vdW-DF-cx predicts that TaMoS4 (space group Pm, monoclinic) has a D(E) averaged from about 0.2 eV below to about 0.2 eV above E_F of 0.453 states/eV per atom.
GGA-PBE predicts that TiSiO4 (space group F-43m, cubic) has an isotropic shear modulus μ (Hill approximation) of 25.70 GPa, a polycrystalline Young's modulus (Hill) of 71.59 GPa, a C11 of 133.7 GPa, a C12 of 99.81 GPa and a C44 of 33.96 GPa.
GGA-PBE gives ordered ZnSn0.5Si0.5O3 (space group R3, rhombohedral) an E_form of -1.7 eV/atom.
GGA-PBE predicts that V2TaNbO8 (space group C222) (-1.5% biaxial strain in the (001) plane) has a calculated energy gap of 0.0 eV.